DFT results

1. tetragonal CsO<sub>4</sub>RbRe (I-4, tetragonal): r2SCAN+rVV10 electron mass (in the ab plane) 7.7 m_e, electron mass (along c) 4.3 m_e
2. tetragonal LaLi<sub>2</sub>O<sub>2</sub>PuSe<sub>2</sub> (P4mm, tetragonal): r2SCAN electron mass (in the ab plane) 4.5 m_e
3. monoclinic LiN<sub>3</sub>O<sub>4</sub>·2H<sub>2</sub>O (C2/c, monoclinic): r2SCAN+rVV10 electron mass (at 3° from the normal to the bc plane) 8.7 m_e, electron mass (at 3° from c) 48 m_e
4. AlVTe2O8 (P21/c): r2SCAN+rVV10 electron mass (along a) 1.5 m_e, electron mass (along b) 3.1 m_e
5. triclinic Ag<sub>7</sub>NbS<sub>6</sub> (P1, triclinic): r2SCAN electron mass (at 10° from [101]) 0.23 m_e, electron mass (at 23° from the normal to the ac plane) 0.27 m_e, electron mass (at 21° from [10−1]) 0.35 m_e
6. TiTeSe4 (Imma): r2SCAN+rVV10 electron mass (along a) 0.21 m_e, electron mass (along b) 1.4 m_e, electron mass (along c) 8.0 m_e
7. low-cristobalite AlO<sub>4</sub>P (C222<sub>1</sub>, orthorhombic): r2SCAN electron mass (along c) 0.55 m_e, electron mass (along a) 0.56 m_e, electron mass (along b) 0.56 m_e
8. monoclinic Cl<sub>2</sub>Mg<sub>3</sub>O<sub>6</sub>Te<sub>2</sub> (C2/m, monoclinic): r2SCAN+rVV10 electron mass (along b) 0.60 m_e, electron mass (at 13° from the normal to the ab plane) 0.97 m_e, electron mass (at 13° from a) 1.5 m_e
9. orthorhombic GaInLa<sub>2</sub>Se<sub>5</sub> (Cmc2<sub>1</sub>, orthorhombic): r2SCAN+rVV10 electron mass (along a) 0.17 m_e, electron mass (along c) 0.72 m_e, electron mass (along b) 1.1 m_e
10. triclinic F<sub>6</sub>GaHg (P-1, triclinic): r2SCAN electron mass (at 18° from [011]) 2.1 m_e, electron mass (at 14° from [11−1]) 3.9 m_e, electron mass (at 16° from the normal to the ac plane) 44 m_e
11. monoclinic Br<sub>3</sub>CrCs (C2/c, monoclinic): r2SCAN+U+rVV10 electron mass (along b) 2.0 m_e, electron mass (along a) 4.4 m_e
12. tetragonal F<sub>5</sub>P (I4/m, tetragonal): r2SCAN+rVV10 electron mass (in the ab plane) 1.1 m_e, electron mass (along c) 0.66 m_e
13. orthorhombic-I O<sub>2</sub>Zr: r2SCAN electron mass (along a) 1.0 m_e, electron mass (along b) 1.2 m_e, electron mass (along c) 4.9 m_e
14. triclinic As<sub>4</sub>Cu<sub>2</sub>O<sub>16</sub>Zn<sub>3</sub> (P1, triclinic): r2SCAN electron mass (at 19° from a) 3.7 m_e, electron mass (at 9° from c) 6.7 m_e
15. monoclinic La<sub>5</sub>O<sub>12</sub>Tc<sub>2</sub> (C2/m, monoclinic): r2SCAN electron mass (along a) 10 m_e, electron mass (along b) 11 m_e
16. rhombohedral NpO<sub>4</sub>Pa (R-3m, rhombohedral): r2SCAN electron mass (in the ab plane) 2.6 m_e, electron mass (along c) 7.2 m_e
17. rhombohedral HgNiO<sub>2</sub> (R-3m, rhombohedral): r2SCAN+U electron mass (in the ab plane) 0.76 m_e, electron mass (along c) 0.35 m_e
18. ferroelectric RbH2PO4 (Fdd2): r2SCAN electron mass (along b) 0.49 m_e, electron mass (along a) 0.49 m_e, electron mass (along c) 0.54 m_e
19. C17H15NO (P-1): r2SCAN+rVV10 electron mass (at 8° from a) 2.1 m_e, electron mass (at 15° from the normal to the ab plane) 7.2 m_e, electron mass (at 15° from b) 19 m_e
20. monoclinic O<sub>12</sub>P<sub>4</sub>V (C2/m, monoclinic): r2SCAN+U electron mass (along c) 16 m_e
21. triclinic C<sub>20</sub>H<sub>20</sub>I<sub>2</sub>N<sub>8</sub> (P-1, triclinic): r2SCAN+rVV10 electron mass (at 15° from a) 18 m_e, electron mass (at 15° from the normal to the ac plane) 47 m_e
22. SrCaZnBi2 (Cmc21): r2SCAN+rVV10 electron mass (along a) 0.12 m_e, electron mass (along c) 0.61 m_e, electron mass (along b) 0.93 m_e
23. trigonal Cl<sub>6</sub>IrNaRb<sub>2</sub> (P-3m1, trigonal): r2SCAN+rVV10 electron mass (in the ab plane) 0.96 m_e, electron mass (along c) 10 m_e
24. tetragonal CuF<sub>4</sub>Tl<sub>2</sub> (I4/mmm, tetragonal): r2SCAN electron mass (in the ab plane) 4.3 m_e, electron mass (along c) 4.6 m_e